monoclinic Cd1 Cl4 Zn1 (space group No. 12), sheet, 1 layer | PBE+D3(BJ) | cleavage energy 0.20 J/m2
trigonal C3 Ge1 Si1 Sn3 (space group No. 156), sheet, 2 layers | rev-vdW-DF2 | cleavage energy 0.53 J/m2
monoclinic Mo1 Re1 Se4 (space group No. 8), sheet, 3 layers | PBE+D3(BJ) | cleavage energy 0.61 J/m2
2H-WS2 (space group No. 194), sheet, 1 layer | rev-vdW-DF2 | cleavage energy 0.38 J/m2
3R-TaS2 (space group No. 160), sheet, 2 layers | PBE+D3(BJ) | cleavage energy 0.56 J/m2
α-MoO3 (space group Pnma), sheet, 1 layer | vdW-DF-C09 | cleavage energy 0.47 J/m2
trigonal Br2 Pb1 (space group No. 156), sheet, 1 layer | r²SCAN+rVV10 | cleavage energy 0.17 J/m2
Sn3ZnO4 (space group Pmm2), sheet, 1 layer | r²SCAN+D3(BJ) | cleavage energy 0.38 J/m2
trigonal Pt1 S2 (space group No. 164), sheet, 3 layers | CHGNet 0.3.0+D3(BJ) (machine-learned potential) | cleavage energy 0.67 J/m2
trigonal Cl5 I1 Mg3 (space group No. 157), sheet, 2 layers | r²SCAN+D3(BJ) | cleavage energy 0.17 J/m2
2H-SnS2 (space group P-3m1), sheet, 5 layers | PBE+D3(BJ) | cleavage energy 0.34 J/m2
rhombohedral Bi1 S1 Sb1 Te2 (space group No. 160), sheet, 1 layer | PET-MAD-S 1.6+D3(BJ) (machine-learned potential) | cleavage energy 0.38 J/m2
CdCl2-type CoCl2, sheet, 1 layer | r²SCAN+rVV10 | cleavage energy 0.23 J/m2
1T-PtSe2 (space group No. 164), sheet, 2 layers | DFT-LDA | cleavage energy 0.44 J/m2
monoclinic O1 S2 Sb2 (space group No. 12), sheet, 1 layer | PET-OMAD-S+D3(BJ) (machine-learned potential) | cleavage energy 0.71 J/m2
monoclinic S1 Se1 Zr1 (space group No. 12), sheet, 2 layers | PBE+D3(BJ) | cleavage energy 0.44 J/m2